DFT results

| Crystal | Space group | Case | Functional | Result |
|---|---|---|---|---|
| Ta3Nb3Ir2 | R32 | - | HSE06 | calculated band gap 0.00 eV |
| Zr2Ru3GeSi3 | Amm2 | on the lattice of Zr2Ru3PdSi3 | GGA-PBEsol | density of states within about 0.2 eV of the Fermi level 0.488 states/eV per atom |
| Zn6SeSTe4 | I222 | -0.8% biaxial strain in the (010) plane | r²SCAN | lowest optical phonon at the zone centre (negative if imaginary) 51.25 cm⁻¹ |
| Si₂SeS₃ | C2 | - | r²SCAN | bulk modulus 29 GPa |